{"compound": "tetragonal SrBa4O5", "space_group": "I4/m", "method": "diffusion Monte Carlo on cohesion (with LDA's fixed nodes, against r2SCAN)", "cohesive energy correction ΔE_coh from diffusion quantum Monte Carlo [eV atom⁻¹]": -0.04}
{"compound": "zinc-blende SiC", "method": "diffusion Monte Carlo on cohesion (with LDA's fixed nodes, against r2SCAN+rVV10)", "cohesive energy correction ΔE_coh from diffusion quantum Monte Carlo [eV atom⁻¹]": -0.10}